Computed values

Q: What does r²SCAN give for SrBiVO5 in P-1?
A: The nearest neighbours (V–O) is 1.68 Å, the nearest neighbours (Bi–O) is 2.10 Å and the nearest neighbours (Sr–O) is 2.51 Å.

Task: estimate the r²SCAN result for CaSeO4 in I41/amd.
Answer: field gradient Vzz (Ca) -0.83 ×10²¹ V/m², field gradient's asymmetry (Ca) 0.00, quadrupole coupling size (Ca) 0.820 MHz, highest NQR line (Ca) 0.176 MHz, field gradient Vzz (Se) -0.50 ×10²¹ V/m² and field gradient's asymmetry (Se) 0.00

Q: What does r²SCAN give for PdMg2K3F9 in P-3m1?
A: The mean electron mass is 12.00 electron masses.

Q: What does r²SCAN give for CaZrRuO6 in P-31c?
A: The mean spins with what they induce (Ru) is 1.98 μB.

Task: estimate the r²SCAN result for GaPt2YGe in P4/nmm.
Answer: interband ε2 (0.5 eV) 55, interband ε2 (0.75 eV) 53, interband ε2 (1 eV) 43, interband ε2 (1.25 eV) 32, interband ε2 (1.5 eV) 24 and interband ε2 (2 eV) 17

Q: What does r²SCAN give for osmium-189 Mössbauer spectra of OsNb2B2 in P4/mnc?
A: The isomer shift against a source of ¹⁸⁹Ir (Os) is -0.56 mm/s.

Q: What does r²SCAN give for CuZrB in Cmcm?
A: The electrons per atom (filled shells, Zr 4d) is 3.1, the band centre from the Fermi level (filled shells, Zr 4d) is -2.63 eV, the electrons per atom (filled shells, Cu 3d) is 9.7, the band centre from the Fermi level (filled shells, Cu 3d) is -3.28 eV, the electrons per atom (filled shells, B 2p) is 2.6 and the band centre from the Fermi level (filled shells, B 2p) is -3.63 eV.

Q: What does r2SCAN+rVV10 give for NdSb in P4/mmm?
A: The states at the Fermi level is 0.30 per eV per atom.

Q: What does r2SCAN+rVV10 shifted to the HSE06 gap give for CH6ClNO in Pbcm?
A: The refractive index at long wavelengths is 1.57, the electronic permittivity is 2.48, the refractive index at 589 nm is 1.59, the birefringence at long wavelengths is 0.021, the birefringence at 589 nm is 0.022 and the Abbe number is 59.

Task: estimate the r²SCAN result for Au2Pd9Sc in P4/mmm.
Answer: bulk modulus 171 GPa

Task: estimate the r²SCAN result for ZnAuRhHf in I-4m2.
Answer: states at the Fermi level per eV per atom of its element (Hf 5d) 0.16, states at the Fermi level per eV per atom of its element (Rh 4d) 0.12, states at the Fermi level per eV per atom of its element (Au 5d) 0.028 and states at the Fermi level per eV per atom of its element (Zn 3d) 0.002

Q: What does r²SCAN give for AlZn2AsO6 in C2/c?
A: The elastic constant (C11) is 263 GPa, the elastic constant (C12) is 121 GPa, the elastic constant (C13) is 112 GPa, the elastic constant (C22) is 339 GPa, the elastic constant (C23) is 131 GPa and the elastic constant (C33) is 319 GPa.

Task: estimate the r2SCAN shifted to the HSE06 gap result for Ba2Zn2B6O13 in P-1.
Answer: refractive index at 589 nm (at 23° from c) 1.62, refractive index at 589 nm (at 49° from b) 1.69 and refractive index at 589 nm (at 22° from a) 1.69

Q: What does r2SCAN with spin–orbit coupling give for C15H13N5O2 in Pc?
A: The valence spin splitting is 0.00 meV and the conduction spin splitting is 0.00 meV.

Task: estimate the r²SCAN result for Al4Ag2Ba in Cmmm.
Answer: width of hyperbolic range 0.00 eV and mean interband ε2 from 800 to 2500 nm 30

Q: What does r2SCAN+rVV10 give for La4GeP2S in P2/m?
A: The theoretical band gap is 0.00 eV.

Q: What does r²SCAN give for HgLiRbF6 in P312?
A: The effective density of valence states at 300 K is 1.8e+21 per cm³, the distance to the next valence band of its spin is 0.00 eV and the distance to the valence top of the other spin is 0.69 eV.

Q: What does r2SCAN+U shifted to the HSE06 gap give for wurtzite MnO in P63mc?
A: The refractive index at 589 nm (across c) is 2.13 and the refractive index at 589 nm (along c) is 2.11.
When MnO (Fm-3m) is measured, the refractive index is 2.16 (at 589 nm, 298 K) and the refractive index is 2.18 (at 589 nm).

Q: What does r2SCAN+rVV10 give for AuBiTe2 in R-3m?
A: The energy of formation is 0.01 eV per atom.

Task: estimate the r²SCAN result for CuAsSe in Pnma.
Answer: energy of formation -0.17 eV per atom

Q: What does r2SCAN+rVV10 shifted to the HSE06 gap give for NdPrGeI2 in P3m1?
A: The refractive index at long wavelengths is 3.67, the electronic permittivity is 13.5, the refractive index at 589 nm is 2.15, the birefringence at long wavelengths is 1.123, the birefringence at 589 nm is 1.253 and the onset of direct absorption at 1 per μm is 0.69 eV.

Q: What does r²SCAN give for Sn2Ga3FeSc3 in P-62m?
A: The bulk modulus is 80 GPa.

Task: estimate the r²SCAN result for ZnCa2Sr in Pnma.
Answer: volume 37.2 Å³ per atom

Task: estimate the r2SCAN+rVV10 shifted to the HSE06 gap result for Fr2ZrI6 in Fm-3m.
Answer: refractive index at long wavelengths 2.13, electronic permittivity 4.56, refractive index at 589 nm 2.32, onset of direct absorption at 1 per μm 2.82 eV, theoretical onset above band gap 0.18 eV and onset of direct absorption at 10 per μm 2.97 eV